Calculated properties

tetragonal Rb2LiAuH6 (rubidium lithium gold hydride) (space group I4/mmm), +0.5% strain applied along the [100] axis; PBEsol+D3 (remark: doubtful); average electron effective mass: 0.88 m0
monoclinic C6N6S3 (space group P2_1), pressure: 2 GPa; HSE06+D3; average electron effective mass: 1.22 m0
orthorhombic Ba2BiTaO6 (barium bismuth tantalum oxide) (space group Amm2); r²SCAN (remark: doubtful); average electron effective mass: 7.45 m0
orthorhombic carbon dioxide (space group Pnma), pressure: 1 GPa; DFT-LDA; average electron effective mass: 0.96 m0
rhombohedral Al7As4Sb3 (space group R3), +0.8% strain applied along the [0001] axis; GGA-PBEsol; average electron effective mass: 0.32 m0
monoclinic Mg2CdZnS4 (magnesium cadmium zinc sulfide) (space group Cm), pressure: 1.5 GPa; GGA-PBEsol; average electron effective mass: 0.19 m0
RbRhS2 (space group R-3m); DFT-LDA; average electron effective mass: 0.34 m0
trigonal InAl3SbAs3 (space group P3m1), (0001) in-plane biaxial strain of -2%; TM; average electron effective mass: 0.11 m0
cubic monocalcium silicate perovskite, (001) in-plane biaxial strain of -1.5%; r²SCAN; average electron effective mass: 0.39 m0
C8H6N2O2S4 (space group P-1); optB86b-vdW; average electron effective mass: 1.07 m0
tetragonal bismuth orthotantalate (space group I4_1/amd); DFT-LDA; average electron effective mass: 0.48 m0
triclinic Al5GaN5As (space group P1), (001)-plane biaxial strain: +2.4%, cell clamped out of plane; r²SCAN; average electron effective mass: 0.24 m0
rhombohedral Al6Ge5 (aluminum germanide) (space group R-3c); vdW-DF-cx; average electron effective mass: 0.20 m0
tetragonal Pb2Mg2SSe3 (space group P4mm), (110)-plane biaxial strain: +3%, cell clamped out of plane; GGA-PBEsol; average electron effective mass: 0.52 m0
orthorhombic ordered Mo0.75W0.25Te2 (space group Imm2), (010) in-plane biaxial strain of -0.75%; MS2 (remark: doubtful); average electron effective mass: 0.48 m0
monoclinic Rb2K2AgAuAs2 (space group Pm); r²SCAN; average electron effective mass: 0.40 m0
Pb2SnS2Te (space group P3m1); DFT-LDA (remark: doubtful: the gap is so narrow that the bands may be inverted); average electron effective mass: 0.12 m0
orthorhombic PdGeS (space group Pca2_1), (010) in-plane biaxial strain of -0.75%; GGA-PBEsol (remark: doubtful: the gap is so narrow that the bands may be inverted); average electron effective mass: 0.16 m0
triclinic C8H10N2O6 (space group P1), -1.2% strain applied along the [100] axis; SOGGA (remark: doubtful); average electron effective mass: 5.77 m0
triclinic Ag2Zn2AlGaTe6 (space group P1); TASK; average electron effective mass: 0.17 m0
orthorhombic lithium cyanide (space group Pnma), +2.4% [001]/[010] shear strain; GGA-PBEsol; average electron effective mass: 1.35 m0
monoclinic C10H8N2 (space group P2_1/c), pressure: 3 GPa; rVV10; average electron effective mass: 3.51 m0
orthorhombic MgLaScO4 (magnesium lanthanum scandium oxide) (space group Aem2); SCAN; average electron effective mass: 1.12 m0
wolframite-type GaTaO4 (space group P2/c), +2% biaxial strain in the (010) plane, other dimensions held; r²SCAN; average electron effective mass: 0.93 m0
monoclinic Na2Ge2Se5 (space group P2_1/c); GGA-PBEsol; average electron effective mass: 0.29 m0
orthorhombic MgZn4S3Se2 (space group Imm2); WC; average electron effective mass: 0.15 m0
tetragonal Ca2AgCuS2F2 (space group P-4m2), at the lattice parameters of Sr2AgCuS2F2; optB88-vdW; average electron effective mass: 0.30 m0
trigonal Cd2Mg6S5Te3 (space group P3m1), (0001) in-plane biaxial strain of -1%; HSE; average electron effective mass: 0.27 m0
trigonal SrPb2Te3 (strontium lead telluride) (space group P-3m1); GGA-PBEsol; average electron effective mass: 0.16 m0
tetragonal Ga2TeSe4 (space group I4/m); SCAN+rVV10; average electron effective mass: 0.24 m0
GeS2 (space group P21/c), on the lattice of SiS2; GGA-PBEsol; average electron effective mass: 0.85 m0
tetragonal RbO4Cl (space group P4_2/nmc); GGA-PBEsol; average electron effective mass: 0.59 m0